Crystal & Symmetry & System & Theory & Result & measured \\
\hline
Tc-Ni compound Tc7Ni & Pmmn & spin-restricted & DFT (r2SCAN) & density 11.27 g/cm³; states at Fermi level 0.788 per eV per atom & - \\
thorium iron silicide (ThFe2Si2) & I4/mmm & - & DFT (PBEsol) & density 8.72 g/cm³; energy above competing phases -86 meV/atom; states at Fermi level 0.65 per eV per atom & - \\
Co2(TeO3)Cl2 & P21/m & - & r²SCAN+U+rVV10 & density 4.59 g/cm³; energy above competing phases -4 meV/atom & - \\
niobium selenide (Nb2Se9) & P-1 & - & r²SCAN+rVV10 & density 5.21 g/cm³; energy above competing phases -6 meV/atom; cohesive energy 4.03 eV/atom & - \\
In(OH)3 & R-3 & - & DFT (r2SCAN) & density 4.35 g/cm³; energy above competing phases -25 meV/atom; cohesive energy 3.92 eV/atom & In(OH)3 (cubic, Im-3): density = 4.4 g/cm³ (298 K) \\
Cu2CdSiTeSe3 & Cm & - & DFT (r2SCAN) & density 5.53 g/cm³; energy above competing phases 21 meV/atom; cohesive energy 3.32 eV/atom & - \\
orthorhombic CsReO4 & - & - & r²SCAN+rVV10 & density 5.46 g/cm³; energy above competing phases -194 meV/atom; cohesive energy 5.37 eV/atom & density = 4.99 g/cm³ (orthorhombic H0_4) \\
Dy-Th-Ni compound DyThNi4 & Pmmm & - & DFT (r2SCAN) & density 9.97 g/cm³; energy above competing phases 49 meV/atom; states at Fermi level 0.87 per eV per atom & - \\